DFT results

PuH₂CP₂O₆ (C2/m, No. 12) by r2SCAN and HSE06 => wavenumber of the highest-lying longitudinal polar phonon 3083 cm⁻¹